Computed values

DFT (r2SCAN) predicts that N diffusion along the coincidence interface of Mo(110) with bcc Ta(110) (9:8 surface cells in registry, relative rotation 19.5°, tantalum strained by 1.1% and 1.1%) (remark: this method missed its lab check; an idealized interface; metastable, as the host can rebuild around the defect; the defect probably lies lower away from the interface; an atom of the conductor has entered the other material) has a segregation energy relative to the most stable site in bulk Mo (negative = favourable) of -2.21 eV. RPBE gives Mn at the Σ3 (110) twist grain boundary in bcc Mo (1.19 solute atoms per nm²) (remark: the same calculation in r2SCAN missed its lab check) a minimum segregation energy over all sites, relative to the most stable bulk Mo site (negative if bound) of -0.10 eV.